Computed values

Task: estimate the PBEsol result for the band of the Si-O stretch of OH bonded to Si (mixed with the bend of OH bonded to Si; motion of the slab's own bonds; 7 modes per cell) at the reacting site after the step O-MoOCl3* + NH3 → O-MoOCl2(NH2)* + HCl (earlier: MoOCl4 binds at O-H and loses Cl as HCl) on SiO₂(101) (α-cristobalite, 4.9 single silanols/nm²) (1.6 nm² cell) (remark: such values missed their lab check in r2SCAN+rVV10; the product may have lower forms).
Answer: intensity-weighted average harmonic wavenumber 892 cm⁻¹

Task: estimate the PBEsol on r2SCAN+rVV10 geometries result for a short-circuited W(110)/Hf₀.₅Zr₀.₅O₂(001)/W(110) capacitor with a polar Pca2_1 film (8 cation planes thick, ordered alloy, bcc W strained to fit the film, abrupt single-domain model, polarization counted from cubic fluorite, with Mo in place of all the outermost cations and 1 O added for each outermost cation at its top interface, polarized toward the top interface) (remark: the same calculation in HSE06 missed its lab check).
Answer: electron injection barrier at the electrode from which the polarization points away 1.31 eV, Φn (P pointing toward the interface) 1.88 eV, φBp at the interface where P points from the electrode into the film 2.75 eV and hole barrier height for polarization directed toward the interface 2.18 eV

Q: What does HSE06 on r2SCAN geometries give for an O atom (bonded to 1 Ga and 2 Zn; 3.03 Å from the defect) at an O vacancy (charge 0; the missing O was bonded to 2 Ga and 1 Zn; nearest metals Ga at 1.5 Å, Ga at 1.6 Å, Zn at 2.3 Å, Zn at 3.3 Å and Ga at 3.6 Å) in amorphous Ga-Zn oxide (Ga:Zn = 1:1) (remark: such values missed their lab check; a learned potential made the glass)?
A: The ¹⁷O NMR quadrupolar coupling parameter C_Q is 6.03 MHz.

Task: estimate the r2SCAN on r2SCAN+rVV10 geometries result for an N atom (in C4H12N2Ti; bonded to 2 C and Ti) of the adsorbed product of the step Ti(NMe2)3* → Ti(NMe2)2* + NMe2* (earlier: Ti(NMe2)4 dissociates at its bond to NMe2) on bare W(110) surface (coverage 0.88 per nm²) (remark: the product may have lower forms; the hole is probably overscreened in this small cell).
Answer: Bader charge of N with the core hole (hole charge included) -1.19 e and core-hole-induced increase in the adsorbate's Bader electron count (overestimates CT) 0.80

Task: estimate the harmonic transition-state theory on r2SCAN+rVV10//rev-vdW-DF2 result for the reaction AlH3(N(CH3)3)* → AlH3* + N(CH3)3* on Al/Ni-terminated NiAl(110) precovered with 1.2 iPr-dad per nm² (1.64 nm² cell, iPr-dad: 1,4-diisopropyl-1,4-diazabutadiene) (remark: the same calculation in rev-vdW-DF2 missed its lab check on clean surfaces' barriers; the barrier may be too high, as the path starts above the reactants' lowest state; may be too fast, as any rise to the separated fragments isn't counted).
Answer: log10 kf(200 °C) in s⁻¹ 4.4, log10 kf(300 °C) in s⁻¹ 6.1, log10 kf(400 °C) in s⁻¹ 7.4 and log10(sr) at 300 °C, with sr the reactive sticking coefficient without blocking by the layer 0.0

Task: estimate the r2SCAN on r2SCAN+rVV10 geometries result for a free-standing (011) slab of polar orthorhombic (Pca21) ZrO₂ with 8 cation layers (polar axis c, with 1 × (O replaced by N on the positive face and O replaced by F on the negative face) per 38 Å² cell) (remark: not checked against measurements).
Answer: vacuum-level shift on going from the negatively to the positively polarised face -0.21 eV

Q: What does r2SCAN give for GeTe (R3m) (polar rhombohedral structure, in biaxial tension in (0001), equal strains in the plane, free along its normal) (remark: past the first instability in r2SCAN)?
A: The mean in-plane Cauchy stress at a biaxial strain of 4% is 3.31 GPa, the mean in-plane Cauchy stress at a biaxial strain of 6% is 4.66 GPa, the mean in-plane Cauchy stress at a biaxial strain of 8% is 5.83 GPa, the mean in-plane Cauchy stress at a biaxial strain of 10% is 6.80 GPa, the mean in-plane Cauchy stress at a biaxial strain of 12% is 7.59 GPa and the mean in-plane Cauchy stress at a biaxial strain of 14% is 8.21 GPa.

Task: estimate the transition-state theory with Eckart tunneling on r2SCAN-D4//ωB97X-D3(BJ) result for the gas-phase ligand exchange Rh(Me-amd)(CO)2 + SiH2Cl2 → RhCl(CO)2 + SiH2ClN(C(CH3)(NCH3))(CH3) (Me-amd: N,N'-dimethylacetamidinate) (remark: not checked against measurements; a lower saddle may exist).
Answer: decadic logarithm of the reaction rate constant in cm³ per molecule per second at 100 °C in the high-pressure limit -21.4, decadic logarithm of the reaction rate constant in cm³ per molecule per second at 200 °C in the high-pressure limit -20.3, decadic logarithm of the reaction rate constant in cm³ per molecule per second at 300 °C in the high-pressure limit -19.6 and decadic logarithm of the reaction rate constant in cm³ per molecule per second at 400 °C in the high-pressure limit -19.1

Task: estimate the r2SCAN-D4/SMD//B3LYP-D4 result for Ti–O bond cleavage in Ti(OH)F₂-OTi(OH)₃ (a cluster model of TiO₂) by F⁻ in aqueous solution (3 further explicit waters, etchant at 1 mol/L, a path on which the metal first binds the new group) (remark: this method missed its lab check; includes the metal's uptake of water; the metal may hold too few waters; forms with a further bridge, which can be much lower, were left out).
Answer: ΔG of the reactant complex vs. separated reactants (25 °C) -33.0 kJ/mol, first transition-state free energy with respect to infinitely separated reactants (titanium–fluorine bond formation and hydrogen transfer, 25 °C) -0.9 kJ/mol, free-energy difference at 25 °C (first intermediate, with the bond intact and a non-water entering group attached to the metal, minus separated reactants) -48.0 kJ/mol, Gibbs free energy of the second transition state (H transfer) relative to the separated reactants at 25 °C -18.6 kJ/mol, Gibbs free energy change at 25 °C from the separated reactants to the second intermediate, with the bond intact and a new non-water ligand on the metal center -42.2 kJ/mol and Gibbs energy ΔG of the post-reactive complex relative to the reactants at infinite separation (25 °C) -24.2 kJ/mol

Task: estimate the r2SCAN result for a Ca_Sr center in cubic TiSrO₃ (Pm3̄m).
Answer: Bader charge on Ca for defect charge state q = +2 1.63 e and Bader charge on Ca for defect charge state q = 0 1.64 e

Q: What does transition-state theory on r2SCAN+rVV10 give for an individual Al atom on the (100) surface of Pt (remark: this method missed its lab check on barriers; the prefactor is assumed, and may be tenfold off)?
A: The exchange rate per path with a surface atom at 25 °C is 3000 s⁻¹, the exchange rate per path with a surface atom at 100 °C is 240000 s⁻¹, the exchange rate per path with a surface atom at 250 °C is 3.5e+07 s⁻¹ and the exchange rate per path with a surface atom at 400 °C is 5.5e+08 s⁻¹.

Q: What does r2SCAN+rVV10 give for SiH2(NEt2)2 adsorbed on Ge(100)-(2×1), with one Cl on each dimer atom (coverage 0.39 per nm², intact) (remark: not checked against measurements)?
A: The Ead (negative values indicate attraction to the surface) is -0.51 eV.

Q: What does HSE06 give for the Sn_Ga-V_As complex in zinc blende GaAs (net spin 0 μB at charge 0 and 1 μB at charge -1) (remark: the same atoms are lower as another defect; such energies were too low in their lab check)?
A: The vertical defect-to-conduction-band transition energy, initial charge -1 is 0.57 eV and the vertical photoluminescence energy for hole capture at charge -1 is 0.78 eV.

Task: estimate the PBEsol on HSE06 geometries result for the B_Si-Sc_Si complex in 4H-SiC (4H polytype, charge -1, spin 1/2, on the hexagonal site of Si and the quasi-cubic site of Si, about Cs symmetry, nucleus: C with 1 B at 1.69 Å, 2 Si at 1.88 Å and 1 Sc at 2.15 Å, with the most spin).
Answer: isotropic HFCC for ¹³C 53.8 MHz, ¹³C anisotropic hyperfine parameter b (A∥ = a + 2b) 44.9 MHz and site spin magnetisation (Voronoi-cell integration) 0.473 electrons

Task: estimate the PBEsol result for wz-ZnO with Ge and compensating vacancies on 2.08% and 2.08% of the cation lattice sites, respectively (stress-free, one quasi-random Zn46GeO48 cell, single domain) (remark: not checked against measurements).
Answer: piezoelectric stress coefficient e33 1.22 C m⁻², piezoelectric stress coefficient e31 -0.64 C m⁻², piezoelectric stress coefficient e15 -0.48 C m⁻² and piezoelectric modulus e31,f of a laterally clamped film -1.24 C m⁻²

Q: What does HSE06 give for the S_O-Hᵢ complex in β-Ga₂O₃ (C2/m) (on the O site with 3 Ga neighbours at a mean 1.91 Å, net spin 0 μB at charge +3 and 1 μB at charge +2) (remark: a lower electronic state was found; one charge is never the lowest (negative U); the pair isn't bound at some charges; such values missed their lab check)?
A: The reorganisation energy λ for q = +3, starting at the q = +2 equilibrium geometry is 2.86 eV.